{"formula": "non-crystalline In-Ga oxide of metal composition In:Ga = 1:5", "case": "Ga atom (bonded to 4 O at 1.81 to 1.87 Å), sample 8, generated by quenching, no defect introduced", "xc": "DFT (r2SCAN)", "remark": "such values missed their lab check; a learned potential made the glass", "gallium-71 quadrupolar coupling C_Q [MHz]": 15.2, "ηQ": 0.81}
{"formula": "amorphous In-Ga oxide (In:Ga = 2:1)", "case": "Ga atom (bonded to 4 O; 3.02 Å from the defect) at interstitial H (charge -1; as H on metal; nearest metals In at 1.8 Å, In at 1.8 Å, Ga at 3.0 Å, Ga at 3.1 Å and In at 3.3 Å)", "xc": "HSE06 on r²SCAN geometries", "remark": "such values missed their lab check; a learned potential made the glass; usually not the lowest form at this charge", "gallium-71 quadrupolar coupling C_Q [MHz]": -14.6}
{"formula": "non-crystalline Ga-Zn oxide of metal composition Ga:Zn = 5:1", "case": "Ga atom (bonded to 4 O at 1.80 to 1.89 Å) (the 3rd highest in coupling of 3 such), sample 5, generated by quenching, no defect introduced", "xc": "DFT (r2SCAN)", "remark": "such values missed their lab check; a learned potential made the glass", "gallium-71 quadrupolar coupling C_Q [MHz]": -30.8, "ηQ": 0.34}
{"formula": "non-crystalline In-Ga oxide of metal composition In:Ga = 1:1", "case": "Ga atom (bonded to 4 O; 2.38 Å from the defect) at interstitial H (charge +1; as a hydroxyl; nearest metals Ga at 2.4 Å, Ga at 2.4 Å, In at 2.8 Å, In at 2.9 Å and Ga at 3.0 Å)", "xc": "LAK on r²SCAN geometries", "remark": "such values missed their lab check; a learned potential made the glass; includes a lasting rearrangement of the glass", "gallium-71 quadrupolar coupling C_Q [MHz]": 22.0}
{"formula": "amorphous Ga2O3", "case": "Ga atom (bonded to 4 O at 1.83 to 1.88 Å) (the lower in coupling of 2 such), defect-free, quenched sample 5", "xc": "DFT (r2SCAN)", "remark": "such values missed their lab check; a learned potential made the glass", "gallium-71 quadrupolar coupling C_Q [MHz]": 10.1, "ηQ": 0.79}
{"formula": "amorphous 2:3:1 indium-gallium-zinc oxide", "case": "Ga atom (bonded to 4 O at 1.81 to 1.89 Å), sample 5, generated by quenching, no defect introduced", "xc": "HSE06 on r²SCAN geometries", "remark": "such values missed their lab check; a learned potential made the glass; the sign means little, as η is near 1", "gallium-71 quadrupolar coupling C_Q [MHz]": 22.0}
{"formula": "non-crystalline In-Ga oxide of metal composition In:Ga = 1:2", "case": "Ga atom (bonded to 5 O; 3.71 Å from the defect) at an O vacancy holding one H (charge +1; as H on metal; the missing O was bonded to 1 In and 2 Ga; nearest metals Ga at 1.7 Å, In at 2.0 Å, Ga at 2.6 Å, Ga at 3.3 Å and In at 3.4 Å)", "xc": "HSE06 on r²SCAN geometries", "remark": "such values missed their lab check; a learned potential made the glass", "gallium-71 quadrupolar coupling C_Q [MHz]": 12.2}
{"formula": "amorphous 3:2:1 indium-gallium-zinc oxide", "case": "Ga atom (bonded to 4 O; 3.81 Å from the defect) at an O vacancy with one H 2.9 Å away (charge -1; as H on metal; the missing O was bonded to 1 In, 1 Ga and 2 Zn; the metals nearest to the vacant site are Ga at 1.7 Å, In at 1.9 Å, Zn at 2.2 Å, Zn at 2.3 Å and In at 3.6 Å)", "xc": "DFT (r2SCAN)", "remark": "such values missed their lab check; a learned potential made the glass; it may ionize in a larger cell; metals trap two of the electrons, and in HSE06 such forms are almost never as stable as charge +1; the sign means little, as η is near 1", "gallium-71 quadrupolar coupling C_Q [MHz]": 11.5, "ηQ": 1}
{"formula": "amorphous 1:3:2 indium-gallium-zinc oxide", "case": "Ga atom (bonded to 4 O; 3.58 Å from the defect) at an O vacancy (charge +2; the missing O was bonded to 2 Ga; nearest metals Ga at 1.6 Å, Ga at 2.7 Å, Zn at 2.8 Å, Ga at 3.1 Å and In at 3.5 Å)", "xc": "HSE06 on r²SCAN geometries", "remark": "such values missed their lab check; a learned potential made the glass; includes a lasting rearrangement of the glass", "gallium-71 quadrupolar coupling C_Q [MHz]": 25.1}
{"formula": "amorphous 2:1:2 indium-gallium-zinc oxide", "case": "Ga atom (bonded to 4 O; 3.81 Å from the defect) at an O vacancy with one H 2.2 Å away (charge -1; as H on metal; the missing O was bonded to 2 In and 1 Zn; the metals nearest to the vacant site are Zn at 1.7 Å, In at 2.0 Å, In at 2.4 Å, Zn at 2.9 Å and Ga at 3.5 Å)", "xc": "LAK on r²SCAN geometries", "remark": "such values missed their lab check; a learned potential made the glass; metals trap two of the electrons, and in HSE06 such forms are almost never as stable as charge +1", "gallium-71 quadrupolar coupling C_Q [MHz]": -13.7}
{"formula": "amorphous 1:4:1 indium-gallium-zinc oxide", "case": "Ga atom (bonded to 4 O at 1.82 to 1.93 Å), sample 7, generated by quenching, no defect introduced", "xc": "DFT (r2SCAN)", "remark": "such values missed their lab check; a learned potential made the glass", "gallium-71 quadrupolar coupling C_Q [MHz]": 22.5, "ηQ": 0.64}
{"formula": "non-crystalline Ga-Zn oxide of metal composition Ga:Zn = 1:1", "case": "Ga atom (neighbours O at 1.81, 1.83 and 1.94 Å; H at 1.61 Å; nearest metal Ga at 3.05 Å; 1.61 Å from the defect) at an O vacancy holding two H (charge 0; as two H on metals; the missing O was bonded to 1 Ga and 2 Zn; nearest metals Ga at 1.8 Å, Zn at 2.0 Å, Zn at 2.1 Å, Zn at 2.8 Å and Zn at 3.7 Å)", "xc": "HSE06 on r²SCAN geometries", "remark": "such values missed their lab check; a learned potential made the glass", "gallium-71 quadrupolar coupling C_Q [MHz]": 17.8, "ηQ": 0.17}
{"formula": "amorphous Ga-Zn oxide (Ga:Zn = 1:2)", "case": "Ga atom (bonded to 4 O; 2.99 Å from the defect) at an O vacancy holding one H (charge +1; as H on metal; the missing O was bonded to 1 Ga and 2 Zn; nearest metals Ga at 1.7 Å, Zn at 2.0 Å, Zn at 2.1 Å, Ga at 3.0 Å and Zn at 3.4 Å)", "xc": "DFT (r2SCAN)", "remark": "such values missed their lab check; a learned potential made the glass", "gallium-71 quadrupolar coupling C_Q [MHz]": 7.9, "ηQ": 0.81}
{"formula": "amorphous 4:1:1 indium-gallium-zinc oxide", "case": "Ga atom (bonded to 4 O; 3.93 Å from the defect) at an O vacancy holding one H (charge -1; as H on metal; the missing O was bonded to 3 In and 1 Zn; nearest metals In at 1.9 Å, Zn at 2.2 Å, In at 2.3 Å, In at 2.5 Å and Ga at 3.2 Å)", "xc": "LAK on r²SCAN geometries", "remark": "such values missed their lab check; a learned potential made the glass; it may ionize in a larger cell; metals trap two of the electrons, and in HSE06 such forms are almost never as stable as charge +1", "gallium-71 quadrupolar coupling C_Q [MHz]": 22.0}
{"formula": "amorphous InGaZnO4 generated with a cooling rate of 3 K/ps", "case": "Ga atom (bonded to 4 O; 3.89 Å from the defect) at an O vacancy holding one H (charge -1; as H on metal; the missing O was bonded to 2 In and 1 Zn; nearest metals In at 1.8 Å, In at 1.9 Å, Zn at 2.2 Å, Ga at 3.3 Å and Zn at 3.5 Å)", "xc": "LAK on r²SCAN geometries", "remark": "such values missed their lab check; a learned potential made the glass; it may ionize in a larger cell; metals trap two of the electrons, and in HSE06 such forms are almost never as stable as charge +1", "gallium-71 quadrupolar coupling C_Q [MHz]": -9.0}
{"formula": "amorphous 1:2:1 indium-gallium-zinc oxide", "case": "Ga atom (bonded to 4 O; 3.05 Å from the defect) at an O vacancy (charge +2; the missing O was bonded to 1 In and 2 Ga; nearest metals Ga at 2.0 Å, In at 2.4 Å, Ga at 3.0 Å, Ga at 3.1 Å and Ga at 3.2 Å)", "xc": "LAK on r²SCAN geometries", "remark": "such values missed their lab check; a learned potential made the glass", "gallium-71 quadrupolar coupling C_Q [MHz]": 20.6}
{"formula": "non-crystalline Ga-Zn oxide of metal composition Ga:Zn = 2:1", "case": "Ga atom (bonded to 4 O at 1.83 to 1.95 Å), sample 8, generated by quenching, no defect introduced", "xc": "DFT (r2SCAN)", "remark": "such values missed their lab check; a learned potential made the glass", "gallium-71 quadrupolar coupling C_Q [MHz]": 25.7, "ηQ": 0.67}